DFT results

gas-phase dissociation Al(nBu)Cl2 → AlCl2 + nBu / PBE0-D3(BJ)//ωB97X-D3(BJ) (remark: not checked against measurements) / bond cleavage energy at 0 K 3.29 eV
gas-phase dissociation Si(NMe2)3(OMe) → Si(NMe2)2(OMe) + NMe2 / r2SCAN-D4//ωB97X-D3(BJ) (remark: not checked against measurements) / bond cleavage energy at 0 K 3.88 eV
the gas-phase dissociation GeCl3(OPh) → GeCl3 + OPh / B2GP-PLYP-D3(BJ)//ωB97X-D3(BJ) (remark: not checked against measurements; spin-contaminated) / bond cleavage energy at 0 K 3.11 eV
gas-phase dissociation Zr(OEt)3 → Zr(OEt)2 + OEt / PBE0-D3(BJ)//ωB97X-D3(BJ) (remark: not checked against measurements; a ground state's spin is unsure; a structure keeps a stray imaginary mode) / bond cleavage energy at 0 K 5.02 eV
gas-phase dissociation Ru(PhEt)(cod) → Ru(PhEt) + cod, PhEt: ethylbenzene, cod: 1,5-cyclooctadiene / ωB97M-V//ωB97X-D3(BJ) (remark: not checked against measurements) / bond cleavage energy at 0 K 3.59 eV
cleavage of the SO$_{2}$–OH bond in gas-phase SO$_{2}$(OH) / r2SCAN-D4//ωB97X-D3(BJ) (remark: not checked against measurements) / bond cleavage energy at 0 K 1.41 eV
gas-phase dissociation SiH2(NEt2)2 → SiH2(NEt2) + NEt2 / B2GP-PLYP-D3(BJ)//ωB97X-D3(BJ) (remark: not checked against measurements) / bond cleavage energy at 0 K 3.94 eV
the gas-phase dissociation NiCl2(cod) → NiCl(cod) + Cl, cod: 1,5-cyclooctadiene / r2SCAN-D4//ωB97X-D3(BJ) (remark: not checked against measurements; the double hybrid and the other functionals disagree) / bond cleavage energy at 0 K 2.66 eV
gas-phase dissociation C6H6 → Ph + H, parent molecule: benzene / B2GP-PLYP-D3(BJ)//ωB97X-D3(BJ) (remark: not checked against measurements) / bond cleavage energy at 0 K 4.77 eV
gas-phase dissociation InMe(NEtMe) → InMe + NEtMe / r2SCAN-D4//ωB97X-D3(BJ) (remark: not checked against measurements) / bond cleavage energy at 0 K 1.07 eV
cleavage of the MnBr–CO bond in gas-phase MnBr(CO) / B2GP-PLYP-D3(BJ)//ωB97X-D3(BJ) (remark: not checked against measurements; spin-contaminated) / bond cleavage energy at 0 K 0.29 eV
removal of one bromine atom from an isolated OsBr$_{2}$ molecule to leave OsBr / r2SCAN-D4//ωB97X-D3(BJ) (remark: not checked against measurements; includes a large, rough spin-orbit shift) / bond cleavage energy at 0 K 3.43 eV
removal of one oxygen atom from an isolated WO$_{2}$I molecule to leave WOI / PBE0-D3(BJ)//ωB97X-D3(BJ) (remark: not checked against measurements) / bond cleavage energy at 0 K 6.92 eV
HfCl → Hf + Cl (gas phase) / r2SCAN-D4//ωB97X-D3(BJ) (remark: not checked against measurements; an atom's spin-orbit lowering may be too small) / bond cleavage energy at 0 K 5.12 eV
removal of one hydrogen atom from an isolated SnH(NH$_{2}$)$_{2}$ molecule to leave Sn(NH$_{2}$)$_{2}$ / B2GP-PLYP-D3(BJ)//ωB97X-D3(BJ) (remark: not checked against measurements) / bond cleavage energy at 0 K 0.91 eV
the gas-phase dissociation ZnCl2(NHMe2) → ZnCl(NHMe2) + Cl / B2GP-PLYP-D3(BJ)//ωB97X-D3(BJ) (remark: not checked against measurements) / bond cleavage energy at 0 K 4.63 eV
gas-phase dissociation Ge(OH)(dmamp) → Ge(dmamp) + OH, dmamp: 1-dimethylamino-2-methyl-2-propoxo / PBE0-D3(BJ)//ωB97X-D3(BJ) (remark: not checked against measurements) / bond cleavage energy at 0 K 4.27 eV
gas-phase dissociation Ni(C2Me2)(CO)3 → Ni(CO)3 + MeC≡CMe, C2Me2: 2-butyne / PBE0-D3(BJ)//ωB97X-D3(BJ) (remark: not checked against measurements) / bond cleavage energy at 0 K 0.58 eV
removal of one oxygen atom from an isolated TeO$_{2}$Br$_{2}$ molecule to leave TeOBr$_{2}$ / CCSD(T)//ωB97X-D3(BJ) (remark: not checked against measurements) / bond cleavage energy at 0 K 2.18 eV
gas-phase dissociation BMe(AsH3) → B(AsH3) + CH3 / CCSD(T)//ωB97X-D3(BJ) (remark: not checked against measurements; a ground state's spin is unsure) / bond cleavage energy at 0 K 3.71 eV
gas-phase dissociation Rh(EtCp)(C2H4)2 → Rh(EtCp)(C2H4) + C2H4 / B2GP-PLYP-D3(BJ)//ωB97X-D3(BJ) (remark: not checked against measurements) / bond cleavage energy at 0 K 1.83 eV
the gas-phase dissociation HOCO → C(OH) + O, parent molecule: hydroxyformyl radical / PBE0-D3(BJ)//ωB97X-D3(BJ) (remark: not checked against measurements) / bond cleavage energy at 0 K 6.67 eV
the gas-phase dissociation RuI(CO)3 → Ru(CO)3 + I / PBE0-D3(BJ)//ωB97X-D3(BJ) (remark: not checked against measurements) / bond cleavage energy at 0 K 2.57 eV
removal of one chlorine atom from an isolated HfH$_{2}$Cl molecule to leave HfH$_{2}$ / CCSD(T)//ωB97X-D3(BJ) (remark: not checked against measurements) / bond cleavage energy at 0 K 5.38 eV